Computed values

Task: estimate the ωB97M-V/C-PCM//B3LYP-D4 result for Si-O bond breaking by HF(aq) in SiGe modeled as a Si(GeH$_3$)$_3$-OH cluster (explicit solvation by 3 further H2O, 1 mol dm⁻³ etchant, by an associative mechanism) (remark: this method missed its lab check; in ωB97M-V/SMD it lies below a neighboring minimum, so is no barrier from that side).
Answer: ΔG$_{TS1}$ vs. isolated reactants (Si–F bond making plus 2 H transfers, T = 25 °C) 65.4 kJ mol⁻¹

Q: What does PBE0-D3(BJ)/SMD//B3LYP-D4 give for Si-O bond breaking by H$_3$PO$_4$(aq) in SiO$_2$ modeled as a Si(OSiH$_3$)F$_2$-OSiH$_3$ cluster (explicit solvation by 2 further H2O, 1 mol dm⁻³ etchant, by an associative mechanism) (remark: this method missed its lab check; in ωB97M-V/SMD it lies below a neighboring minimum, so is no barrier from that side)?
A: The Gibbs free energy of the first transition state (Si-O bond formation) relative to the separated reactants at 25 °C is 28.5 kJ mol⁻¹ and the G(TS2) − G(separated reactants) for H transfer at 25 °C is 49.5 kJ mol⁻¹.